Computed values

LDA gives the ScRhPtSn(100) surface (I-4m2) (6.3 Å thick) a density of states within about 0.2 eV of the Fermi level of 0.641 states/eV per atom.

HISS predicts that PdAgZn2 (Fm-3m) has a density of states within about 0.2 eV of the Fermi level of 0.247 states/eV per atom and a mean Fermi velocity of 14.38 10⁵ m/s.

HSE06 gives a slab cut parallel to the (10-11) plane of Ti2Ta (~9 Å thick, outermost Ti replaced by Hf) a density of states within about 0.2 eV of the Fermi level of 1.014 states/eV per atom.

SG4 predicts that the V3Cr(110) surface (P4/mmm) (4.1 Å thick) has a density of states within about 0.2 eV of the Fermi level of 1.699 states/eV per atom.

HSE06 predicts that Pd3AsSe (C2/m) has a density of states within about 0.2 eV of the Fermi level of 0.433 states/eV per atom.

r²SCAN predicts that the Ti2Cr2C3(10-11) surface (R-3m) (12.7 Å thick) has a density of states within about 0.2 eV of the Fermi level of 0.580 states/eV per atom, a spin polarisation near the Fermi level of 24.57 % and a largest spin moment on one atom of 1.804 μB.

rVV10 gives an atomically thin sheet of TaWMo3S10 (Cm) (2 ML) a density of states within about 0.2 eV of the Fermi level of 0.276 states/eV per atom.

r²SCAN predicts that the RhNi2Te6(11-20) surface (P-31m) (13.4 Å thick) has a density of states within about 0.2 eV of the Fermi level of 0.481 states/eV per atom.

r²SCAN gives the Ta4CoSi(101) surface (P4/mcc) (3.9 Å thick) a density of states within about 0.2 eV of the Fermi level of 0.942 states/eV per atom.

LDA gives the (001) surface plane of VP4 (vanadium tetraphosphide) (C2/m) (9.8 Å thick) a density of states within about 0.2 eV of the Fermi level of 0.440 states/eV per atom.

HSE06 predicts that the CaScPt2Al(100) surface (I-4m2) (8.3 Å thick) has a density of states within about 0.2 eV of the Fermi level of 0.465 states/eV per atom.

HSE06 gives YPtAg (Cmcm) a density of states within about 0.2 eV of the Fermi level of 0.369 states/eV per atom.

r²SCAN predicts that MgLa3Y2 (P4/mmm) has a density of states within about 0.2 eV of the Fermi level of 1.327 states/eV per atom.

GGA-PBEsol gives the (001) surface of Zr3Al2O (P4132) (3.7 Å film) a density of states within about 0.2 eV of the Fermi level of 1.031 states/eV per atom.

HSE06 gives the Zr4Al(001) surface (I4/m) (8.5 Å thick) a density of states within about 0.2 eV of the Fermi level of 0.863 states/eV per atom.

LDA predicts that PdAu2Al6 (Immm) has a density of states within about 0.2 eV of the Fermi level of 0.323 states/eV per atom.

HSE06 predicts that the LaPtGe2(001) surface (Cmcm) (8.8 Å thick) has a density of states within about 0.2 eV of the Fermi level of 0.332 states/eV per atom.

r2SCAN+SOC predicts that the RhCu2Al3(101) surface (P4/mmm) (11.4 Å thick) has a density of states within about 0.2 eV of the Fermi level of 0.296 states/eV per atom.

HSE06 gives the Mn2NiAl3(110) surface (P4/mmm) (7.8 Å thick) a density of states within about 0.2 eV of the Fermi level of 0.339 states/eV per atom, a spin polarisation near the Fermi level of -41.04 % and a largest spin moment on one atom of 4.126 μB.

GGA-PBEsol predicts that the CaCuPtGe2(100) surface (I-4m2) (8.4 Å thick) has a density of states within about 0.2 eV of the Fermi level of 0.471 states/eV per atom.

r2SCAN+rVV10 predicts that the (110) surface of MgZrCo2 (Fm-3m) (4.3 Å film) has a density of states within about 0.2 eV of the Fermi level of 0.910 states/eV per atom.

GGA-PBEsol predicts that a slab cut parallel to the (11-20) plane of TiV2C2 (ca. 7 Å thick, in the ordered crystal's own setting, outermost Ti sites occupied by Cr) has a density of states within about 0.2 eV of the Fermi level of 0.726 states/eV per atom, a spin polarisation near the Fermi level of 14.52 % and a largest spin moment on one atom of 0.787 μB.

WC predicts that the Au3GaSn(010) surface (P21/m) (8.4 Å thick) has a density of states within about 0.2 eV of the Fermi level of 0.349 states/eV per atom.

r²SCAN predicts that the L12 UIr3(111) surface (11.6 Å thick) has a density of states within about 0.2 eV of the Fermi level of 1.000 states/eV per atom.

GGA-PBEsol predicts that a slab cut parallel to the (001) plane of Hf2PtAu (ca. 13 Å thick, in the ordered crystal's own setting, outermost Hf sites occupied by Ti) has a density of states within about 0.2 eV of the Fermi level of 0.837 states/eV per atom, a spin polarisation near the Fermi level of 21.55 % and a largest spin moment on one atom of 0.585 μB.

LDA+SOC predicts that the URuB4(010) surface (Cmmm) (14.0 Å thick) has a density of states within about 0.2 eV of the Fermi level of 1.053 states/eV per atom.

r²SCAN gives a slab cut parallel to the (001) plane of Au6Cu5In (approximately 13 Å thick, {110} in cubic notation, with silver replacing the outermost gold) a density of states within about 0.2 eV of the Fermi level of 0.268 states/eV per atom.

LDA gives the Sc3Zr(110) surface (P4/mmm) (11.3 Å thick) a density of states within about 0.2 eV of the Fermi level of 1.947 states/eV per atom.

HISS gives a (100) film of MgLaIrGe2 (about 12 Å thick, with Y for the outermost La) a density of states within about 0.2 eV of the Fermi level of 0.345 states/eV per atom.

HSE06 gives the NiAuSn3(110) surface (P21/c) (9.2 Å thick) a density of states within about 0.2 eV of the Fermi level of 0.272 states/eV per atom.

HSEsol+SOC gives the LaRhSi2(010) surface (P21/m) (8.2 Å thick) a density of states within about 0.2 eV of the Fermi level of 0.407 states/eV per atom.

GGA-PBEsol predicts that the (100) surface of HfNiGe (Pnma) (6.4 Å film) has a density of states within about 0.2 eV of the Fermi level of 0.621 states/eV per atom.